substitutional Bi on the Mo site in amorphous MoN, arithmetic mean over sites by PBEsol on r2SCAN geometries (remark: not checked against measurements; a learned potential made the glass; only 1 site gave a value; sites were chosen for an easy hop of the host's atom) -> activation energy of the vacancy hop relative to Mo's own (barrier difference less binding) -2.90 eV
amorphous GeSe network, one H2 molecule, most stable location in one simulation box, center-to-nearest-atom distance in undisturbed glass: 3.42 Å, shortest contact: H···Se 3.21 Å by PBE0-D3(BJ) on r2SCAN+rVV10 geometries (remark: not checked against measurements; a learned potential made the glass) -> solution energy (from the free gas, negative if bound) -0.17 eV
bare diamond(100), with symmetric dimers (2×1), C atom (in C5H7O2; bonded to O and 2 C, and to C of the surface) of reacted acetylacetone (enol) (split into C5H7O2 (on C) and H (on C)), coverage 0.99 per nm² by PBEsol ΔSCF on r2SCAN+rVV10 geometries (remark: not checked against measurements; other products may be lower) -> core-level C 1s binding-energy shift (relative to C bonded to O and 2 C in gaseous Hacac, 1.31, 1.38 and 1.49 Å from its heavy neighbours) -0.88 eV
Ni on the Al site at the coincidence interface between Al₃Sc(111) and O-terminated α-quartz SiO₂(0001), one solute per 0.87 nm² of interface, lattice-matched at 3:4 surface cells with a 30° twist, mismatch strain of 1.7% and 1.7% taken up by SiO₂ by RPBE (remark: not checked against measurements; an idealized interface, with no sites tried inside the SiO2; the partner has distorted; a lower structure may exist; the solute relaxes over 1 Å off that site) -> segregation energy from a substitutional site in bulk Al3Sc (negative if bound) (most stable site) -1.12 eV
amorphous In-Ga-Zn-O (In:Ga:Zn = 1:1:4), H atom (of a hydroxyl; nearest O at 0.984 and 1.71 Å; its O has Zn at 2.07 Å (which has 5 O), In at 2.25 Å (4 O), In at 2.27 Å (6 O)) at an O vacancy holding two H (charge +2; as one H on metal and a hydroxyl; the missing O was bonded to 2 In and 2 Zn; nearest metals In at 1.9 Å, Zn at 2.1 Å, Zn at 2.2 Å, Ga at 3.1 Å and In at 3.2 Å) by r²SCAN (remark: such values missed their lab check, which had only other elements; a learned potential made the glass) -> quadrupole coupling C_Q of ²H 0.229 MHz, field-gradient asymmetry η 0.06
bare AlN(10-10), ordered monolayer of the sulfonic acid C10H5F17O3S (R-SO3H → RSO3* + H*, R = 1H,1H,2H,2H-perfluorodecyl, H* on a surface anion), 2.16 molecules per nm², 1 per cell by rev-vdW-DF2 (remark: this kind of calculation missed its lab check; such changes were mostly too negative) -> change in work function on coating (the step in the vacuum level, with no band bending) -0.48 eV
slab of Si(110) whose top-layer atoms are each capped with one F, etch step (*Si)(*SiF)2SiF + Cl(g) → (*Si)(*SiF)SiClF + *SiF• (Cl• breaking the Si-Si chain bond), 1.25 nm² surface cell by rev-vdW-DF2//r2SCAN+rVV10 (remark: not checked against measurements; other bonds change too; without the halogen atom's spin-orbit coupling) -> reaction energy (from the separated reactants to the product) -1.13 eV
N₂H₄* dissociation to 2 NH₂* on Ru(10-15) pre-covered with 8.9 O atoms/nm², surface cell area 1.35 nm² by harmonic transition-state theory on optB88-vdW//rev-vdW-DF2 (remark: the same calculation in rev-vdW-DF2 missed its lab check on clean surfaces' barriers; the layer rearranges into a higher form than its reference, and a lower one may exist; the search may have missed a lower arrangement of the layer) -> log10 of the forward rate constant in s⁻¹ (200 °C) 5.7, log10 of the forward rate constant in s⁻¹ (300 °C) 7.1, log10 of the forward rate constant in s⁻¹ (400 °C) 8.1, log10 of the backward rate constant in s⁻¹ (300 °C, per site at unit coverages) -6.4
Si₃Ge (P-4m2) with a substitutional Zn concentration of 7.5×10²⁰/cm³ (2.08% of Si lattice sites), ordered alloy, charge-neutral dopants repeated periodically, Si_2Ge_2-coordinated site, cell at the pristine-host r2SCAN lattice, site symmetry mm2 (C2v) by r²SCAN (remark: not checked against measurements; another form is close in energy, and other methods may prefer it) -> mean nearest-neighbor distance of Zn 2.394 Å, shortest nearest-neighbor distance of Zn 2.361 Å, longest nearest-neighbor distance of Zn 2.428 Å, displacement of Zn from the lattice site 0.06 Å, mean nearest-neighbor distance of the replaced atom in the undoped host 2.379 Å, mean linear lattice strain if the cell were freed 0.045 %
a-InZnO (In:Zn = 2:1), Zn atom (bonded to 4 O; 3.01 Å from the defect) at interstitial H (charge -1; as H on metal; nearest metals Zn at 1.6 Å, Zn at 2.2 Å, Zn at 2.7 Å, In at 2.8 Å and Zn at 3.0 Å) by LAK on r2SCAN geometries (remark: such values missed their lab check; a learned potential made the glass; usually not the lowest form at this charge; includes a lasting rearrangement of the glass) -> quadrupole coupling C_Q of ⁶⁷Zn 16.4 MHz
a-InZnO (In:Zn = 1:3), O atom (bonded to 4 Zn; 3.96 Å from the defect) at interstitial H (charge -1; as a hydroxyl; nearest metals Zn at 2.5 Å, In at 2.5 Å, Zn at 2.6 Å, In at 2.7 Å and Zn at 2.7 Å) by r²SCAN (remark: such values missed their lab check; a learned potential made the glass; it may ionize in a larger cell; metals trap two of the electrons, and in HSE06 such forms are almost never as stable as charge +1) -> quadrupole coupling C_Q of ¹⁷O -2.12 MHz, field-gradient asymmetry η 0.57
NH₂ adsorption on GaAs(110) bearing Ga–OH and As–H terminations, one per top atom, adsorbed as the whole molecule, 0.74 per square nanometre by r2SCAN+rVV10 (remark: not checked against measurements; the surface is metastable, as it has a lower form; at best metastable, as a reacted form is lower in r2SCAN+rVV10; a bond of the surface opens) -> adsorption energy (negative if bound) -1.10 eV
Mo(110) surface with a 1/2 ML (2×1) oxygen overlayer in threefold sites, Cl atom (bonded to 3 Mo of the surface) of the adsorbed product of the step MoO2Cl2 → MoO2Cl* + Cl*, surface concentration Γ = 0.89 nm⁻² by RPBE ΔSCF on r2SCAN+rVV10 geometries (remark: not checked against measurements; the product may have lower forms) -> core-level Cl 2p3/2 binding-energy shift (relative to Cl bonded to Mo in gaseous MoO2Cl2, after adding the adsorbate-free surface's work function) -2.62 eV
hydroxylated monoclinic HfO₂(-111) with 2.3 terminal and 2.3 bridging OH/nm², reaction O-AlMe(OiPr)* + H2O → O-Al(OH)(OiPr)* + CH4 (co-reactant's ligand exchange; following O-H* + AlMe2(OiPr) → O-AlMe(OiPr)* + CH4; the grafted Al is bonded to one O and one OH of the surface), 1.31 nm² surface cell by transition-state theory on HSE06-D3(BJ)//r2SCAN+rVV10 (remark: r2SCAN+rVV10 missed its lab check on barriers; a higher saddle may lie on the way; the barrier may be largely the molecule's release from another site) -> log10 of the rate of crossing the barrier in s⁻¹ (from the gas at 1 Torr, per free site, 300 °C) -2.8, log10 of the rate of crossing the barrier in s⁻¹ (from the gas at 1 Torr, per free site, 400 °C) -2.2, log10 of the rate constant of crossing the barrier in s⁻¹ (from the adsorbed state, 100 °C) -10.6, log10 of the rate constant of crossing the barrier in s⁻¹ (from the adsorbed state, 200 °C) -5.7, log10 of the rate constant of crossing the barrier in s⁻¹ (from the adsorbed state, 300 °C) -2.5, log10 of the rate constant of crossing the barrier in s⁻¹ (from the adsorbed state, 400 °C) -0.3
ligand exchange between Nb(CH₃)₃Cl₂ and SiH₃N(CH₃)₂ to give Nb(N(CH₃)₂)(CH₃)₃Cl and SiH₃Cl in the gas phase by r2SCAN-D4//ωB97X-D3(BJ) (remark: not checked against measurements) -> reaction enthalpy at 298 K 19.7 kJ/mol
interstitial oxygen near the interface between amorphous HfO₂ and the underlying amorphous Al₂O₃, charge-dependent bonding (+2: 2 Hf + 1 O, -2: 3 Hf), 3.1 Å within a-HfO₂ from interface 1 by HSE06 (remark: one site in one model) -> net spin moment (charge state +1) 1 μB, length of the O atom's shortest bond, to O (charge state +1) 1.313 Å, intrinsic atomic orbital (IAO) charge of the O atom (charge state +1) -0.17 e, largest Hirshfeld spin of one atom, on O (charge state +1) 0.54 μB
the aqueous cleavage of the Si-N bond of Si(NHSiH3)2(NH2)-NHSiH3 (a cluster model of silicon nitride) by acid hydrolysis with H3O⁺, 3 further explicit waters, etchant at 1 mol/L, an alternative to the lowest path found, associative path by r2SCAN-D4/SMD//B3LYP-D4 (remark: this method missed its lab check; rough, as a constrained structure stands in for a saddle; ωB97M-V's Si-N barriers are far below those from measured etch rates) -> Gibbs energy barrier at 25 °C (largest rise from the reactants or any minimum reached first) 34.6 kJ/mol
uncovered (111) face of nickel, surface Ni atom (bonded to 9 Ni, and to 2 C and Mo of the adsorbate; 0.1 Å above the adsorbate-free surface's top heavy atom) beside reacted Mo(CO)6 (split into C5MoO5 (on Ni) and CO (on Ni)), surface concentration Γ = 1.20 nm⁻² by r2SCAN on r2SCAN+rVV10 geometries (remark: other products may be lower) -> Bader charge of Ni (ground state) 0.08 e, Bader charge of Ni (with the core hole, counting its charge) 0.25 e, local spin moment of Ni (ground state) 0.53 μB, local spin moment of Ni (with the core hole) -0.03 μB
InAl3P4 (space group P-43m), Cu on In's site, an ordered alloy by DD-RSH-CAM (remark: this method missed its lab check on levels) -> emission width at 300 K (hole capture at charge -2) 0.24 eV
gas-phase reaction Ru(C2H5)Cp(CO)2 + Si(NH2)(OSiH3)3 → Ru(NHSi(OSiH3)3)Cp(CO)2 + C2H6, second reactant: a molecular model of an amino group on oxide; surface modeled: silicon oxynitride by transition-state theory with Eckart tunneling on PBE0-D3(BJ)//ωB97X-D3(BJ) (remark: not checked against measurements) -> log10 of the rate constant in cm³ molecule⁻¹ s⁻¹ (100 °C, high-pressure limit) -45.2, log10 of the rate constant in cm³ molecule⁻¹ s⁻¹ (200 °C, high-pressure limit) -39.3, log10 of the rate constant in cm³ molecule⁻¹ s⁻¹ (300 °C, high-pressure limit) -35.5, log10 of the rate constant in cm³ molecule⁻¹ s⁻¹ (400 °C, high-pressure limit) -32.8
a-GaZnO (Ga:Zn = 5:1), Ga atom (bonded to 5 O at 1.87 to 2.04 Å), quenched, defect-free, sample ID 3 by r2SCAN with semicore states (remark: such values missed their lab check; a learned potential made the glass) -> quadrupole coupling C_Q of ⁷¹Ga 6.4 MHz
ordered Hf₀.₅Zr₀.₅O₂ (space group Pc), Ag substitutional on Hf, polar orthorhombic phase, Hf and Zr in alternate (001) planes, charge +1, spin 1, about C1 symmetry, nucleus: Ag with 5 O at 1.98 to 2.52 Å, part of the defect, 2.52 Å from the atom with the most spin by r2SCAN on HSE06 geometries (remark: a lower, rearranged state exists) -> net spin on the atom (in its Voronoi cell) 0.099 electrons
rutile (TiO₂), missing Ti atom, total magnetic moment 0 μB for q = -2 and 1 μB for q = -3, metastable configuration at q = -3 by HSE06 (remark: one charge is never the lowest (negative U); an unsure charge correction; depends on the cell's size; the host also self-traps holes; such energies were too low in their lab check) -> vertical emission energy if radiative (hole capture at charge -3) 2.15 eV
hydroxylated hexagonal La2O3(0001), with 10.0 OH per nm², Cl atom (in Cl2HSi; bonded to Si; accepting an H bond from O; one of 2 alike) of reacted SiHCl3 (split into Cl2HSi (on O) and Cl (on La)), coverage 0.83 per nm² by PBEsol ΔSCF on r2SCAN+rVV10 geometries (remark: not checked against measurements; one of several forms of this termination; the surface is metastable, as it has a lower form; other products may be lower; a little less sure, as it converged slowly) -> core-level Cl 2p3/2 binding-energy shift (relative to Cl bonded to Si in gaseous SiHCl3) -2.61 eV